ZnBaOTe (P63mc, No. 186), n-type carriers | HSE06 + SOC | max. power factor/τ (T = 300 K): 12 ×10¹⁰ W/(m K² s) | max. power factor/τ (T = 600 K): 40 ×10¹⁰ W/(m K² s) | max. power factor/τ (T = 900 K): 74 ×10¹⁰ W/(m K² s)
cadmium(II) telluride (P6422, No. 181), n-type carriers | r2SCAN + SOC (remark: The undoped crystal's own electrons and holes change the coefficient by 10 μV/K or more up to 10¹⁸ per cm³ at 900 K, and the second set's often at heavier doping and lower temperature too. Those values hang on the gap, and on giving electrons and holes the same relaxation time. r2SCAN usually makes a gap too narrow. HSE06 gives these bands a gap of 0.81 eV) | max. power factor/τ (Seebeck magnitude ≥ 100 μV/K, T = 900 K): 5.2 ×10¹⁰ W/(m K² s)
rock salt holmium monophosphide, n-type carriers | HSE06 | max. power factor/τ (T = 300 K): 2.9 ×10¹⁰ W/(m K² s) | max. power factor/τ (T = 600 K): 10 ×10¹⁰ W/(m K² s) | max. power factor/τ (T = 900 K): 21 ×10¹⁰ W/(m K² s)
SnZn2GeAs4 (I-4, No. 82), valence-band holes | r2SCAN + SOC (remark: The undoped crystal's own electrons and holes change the coefficient by 10 μV/K or more up to 10¹⁸ per cm³ at 600 K and up to 10¹⁹ at 900 K, and the second set's often at heavier doping and lower temperature too. Those values, of which some even have their sign reversed, hang on the gap, and on giving electrons and holes the same relaxation time. r2SCAN usually makes a gap too narrow. HSE06 gives these bands a gap of 0.82 eV) | max. power factor/τ (Seebeck magnitude ≥ 100 μV/K, T = 300 K): 6.4 ×10¹⁰ W/(m K² s) | max. power factor/τ (Seebeck magnitude ≥ 100 μV/K, T = 600 K): 30 ×10¹⁰ W/(m K² s)
PdTiSi (Pnma, No. 62), n-type carriers | HSE06 + SOC | max. power factor/τ (T = 300 K): 4.0 ×10¹⁰ W/(m K² s) | max. power factor/τ (T = 600 K): 9.2 ×10¹⁰ W/(m K² s) | max. power factor/τ (T = 900 K): 9.0 ×10¹⁰ W/(m K² s)
Zr2Ba3O7 (I4/mmm, No. 139), n-type carriers | HSE06 + SOC | max. power factor/τ (T = 300 K): 5.5 ×10¹⁰ W/(m K² s) | max. power factor/τ (T = 600 K): 15 ×10¹⁰ W/(m K² s) | max. power factor/τ (T = 900 K): 33 ×10¹⁰ W/(m K² s)
CsBF4 (Pnma), electrons | r2SCAN + SOC | max. power factor/τ (T = 300 K): 3.1 ×10¹⁰ W/(m K² s) | max. power factor/τ (T = 600 K): 8.6 ×10¹⁰ W/(m K² s) | max. power factor/τ (T = 900 K): 16 ×10¹⁰ W/(m K² s)
MgCuYTe3 (P21/m, No. 11), n-type carriers | HSE06 + SOC | max. power factor/τ (T = 300 K): 4.3 ×10¹⁰ W/(m K² s) | max. power factor/τ (T = 600 K): 13 ×10¹⁰ W/(m K² s) | max. power factor/τ (T = 900 K): 23 ×10¹⁰ W/(m K² s)
double perovskite barium indium tantalate, n-type carriers | r2SCAN + SOC | max. power factor/τ (T = 300 K): 27 ×10¹⁰ W/(m K² s) | max. power factor/τ (T = 600 K): 35 ×10¹⁰ W/(m K² s) | max. power factor/τ (T = 900 K): 37 ×10¹⁰ W/(m K² s)
SrZrN2 (R-3m), holes | HSE06 + SOC | max. power factor/τ (Seebeck magnitude ≥ 100 μV/K, T = 600 K): 25 ×10¹⁰ W/(m K² s)
SnZnSr (P63/mmc, No. 194), n-type carriers | r2SCAN + SOC (remark: The undoped crystal's own electrons and holes change the coefficient by 10 μV/K or more up to 10²¹ per cm³ at 300 K, up to 10²¹ at 600 K and up to 10²¹ at 900 K, and the second set's often at heavier doping and lower temperature too. Those values hang on the overlap, and on giving electrons and holes the same relaxation time. r2SCAN can close a real gap. HSE06 gives these bands no gap) | max. power factor/τ (T = 300 K): 14 ×10¹⁰ W/(m K² s) | max. power factor/τ (T = 600 K): 40 ×10¹⁰ W/(m K² s) | max. power factor/τ (T = 900 K): 53 ×10¹⁰ W/(m K² s)
Ag3SbSe4 (I-42m, No. 121), valence-band holes | r2SCAN + SOC (remark: The undoped crystal's own electrons and holes change the coefficient by 10 μV/K or more up to 10¹⁹ per cm³ at 300 K, up to 10²⁰ at 600 K and up to 10²⁰ at 900 K, and the second set's often at heavier doping and lower temperature too. Those values, of which some even have their sign reversed, hang on the gap, and on giving electrons and holes the same relaxation time. r2SCAN can close a real gap. HSE06 gives these bands a gap of 0.45 eV) | max. power factor/τ (Seebeck magnitude ≥ 100 μV/K, T = 300 K): 14 ×10¹⁰ W/(m K² s)
Ba5As2OS (Cmc21, No. 36), valence-band holes | HSE06 + SOC | max. power factor/τ (T = 300 K): 3.9 ×10¹⁰ W/(m K² s) | max. power factor/τ (T = 600 K): 8.5 ×10¹⁰ W/(m K² s) | max. power factor/τ (T = 900 K): 12 ×10¹⁰ W/(m K² s)
Na2GeS3 (P21/c, No. 14), n-type carriers | r2SCAN + SOC | max. power factor/τ (T = 300 K): 11 ×10¹⁰ W/(m K² s) | max. power factor/τ (T = 600 K): 15 ×10¹⁰ W/(m K² s) | max. power factor/τ (T = 900 K): 16 ×10¹⁰ W/(m K² s)
Sr3Ba3As4P2 (P-62m, No. 189), n-type carriers | r2SCAN + SOC (remark: The undoped crystal's own electrons and holes change the coefficient by 10 μV/K or more up to 10¹⁸ per cm³ at 600 K and up to 10¹⁹ at 900 K, and the second set's often at heavier doping and lower temperature too. Those values hang on the gap, and on giving electrons and holes the same relaxation time. r2SCAN usually makes a gap too narrow. HSE06 gives these bands a gap of 0.87 eV) | max. power factor/τ (Seebeck magnitude ≥ 100 μV/K, T = 300 K): 5.7 ×10¹⁰ W/(m K² s) | max. power factor/τ (Seebeck magnitude ≥ 100 μV/K, T = 600 K): 20 ×10¹⁰ W/(m K² s) | max. power factor/τ (Seebeck magnitude ≥ 100 μV/K, T = 900 K): 46 ×10¹⁰ W/(m K² s)
AgSbTeO6 (P-31c), electrons | HSE06 + SOC | max. power factor/τ (T = 300 K): 2.5 ×10¹⁰ W/(m K² s) | max. power factor/τ (T = 600 K): 7.0 ×10¹⁰ W/(m K² s) | max. power factor/τ (T = 900 K): 13 ×10¹⁰ W/(m K² s)